Computed values

* (131) intermetallic GdMnCu₄ surface [Cmmm, no. 65]: DFT (r2SCAN) surface formation energy 1.50 J m-2
* SiSeS [I-42d, no. 122]: DFT (r2SCAN) net spin moment 0.00 μB/atom